At the rev-vdW-DF2 level, ClF3 adsorbate on a clean TiN(100) substrate (coverage 0.86 per nm², reacted: split into Cl (on Ti) and 3 × F (on Ti), 3 Cl-F bonds opened) shows a shortest F(adsorbate)-Ti(surface) bond length of 1.80 Å.